Computed values

Crystal & System & Method & Remark & Segregation energy relative to a substitutional site in bulk Ag (negative = favorable segregation) [eV] \\
\hline
Ni at the Σ5 (310)[001] symmetric tilt grain boundary in fcc Ag & substituting for Ag 1.3 Å from the boundary plane, one solute atom per 1.07 nm² & r²SCAN & this method missed its lab check & -0.03 \\